DFT results

| crystal | symmetry | case | method | result |
|---|---|---|---|---|
| epsilon-TaN | P-62m | (10-10) slab, 16.5 Å thick film | PBEsol | average nearest-neighbor distance 2.076 Å; film thickness measured between the outermost atomic centers 14.61 Å; shortest interatomic contact 2.037 Å |
| Ga3Al2P3As2 | R3m | (11-20) surface, 3.9 Å film | PET-OMat-S (machine-learned potential) | surface energy γ 0.56 J/m² |
| Cd<sub>2</sub>ZnSTe<sub>2</sub> | P3m1 | Ga<sub>Zn</sub> center, sublattice concentration 1/4 | PBEsol | theoretical E<sub>LUMO</sub> − E<sub>HOMO</sub> 0.000 eV |
| MoS2 | - | sheet | r2SCAN+rVV10 | valence band maximum below the vacuum level 6.14 eV |